Computed values

diffusion of the pair of substitutional Fe and a vacancy on Ti sites along the Σ3 (112)[1-10] symmetric tilt grain boundary in rock-salt TiN / RPBE (remark: not checked against measurements) / segregation energy referenced to the identical defect in bulk TiN (negative values favor segregation) -1.45 eV